Simulation summary

1. pristine NiSi(010) in the Pnma setting with b as the smallest lattice parameter, surface Ni atom (bonded to 5 Si, and to In of the adsorbate; 0.1 Å below the adsorbate-free surface's top heavy atom) beside intact adsorbed InMe3, adsorbed at an areal density of 0.89/nm²: RPBE ΔSCF on r²SCAN+rVV10 geometries (remark: its lab check passed, but had no case like this; the thin slab distorts; the surface is metastable, as it has a lower form; partly dissociated, with a bond stretched by over 18%; at best metastable, as a reacted form is lower) Ni 2p3/2 chemical shift referenced to the substrate's own Ni 2p3/2 line -0.55 eV